Computed values

r2SCAN meta-GGA run on Mg6ZrO8 (space group Fm-3m) finished: B/G = 1.40, vl = 8.33 km/s, transverse sound velocity = 5.04 km/s, mean sound velocity vm = 5.57 km/s, Debye temp. = 757 K, minimum lattice thermal conductivity κ_min = 2.1 W/(m·K)
r2SCAN shifted to the HSE06 gap run on Li2ZnGeO4 (space group Pc) finished: optical absorption edge at 1 μm⁻¹ (direct transitions only) = 5.12 eV, calculated absorption onset energy minus bandgap = 0.03 eV, optical absorption edge at 10 μm⁻¹ (direct transitions only) = 5.59 eV, 589 nm absorption coefficient due to k-conserving transitions = 0.00 per μm, photovoltaic efficiency limit of a 0.5 μm film from direct optical transitions = 0.0 %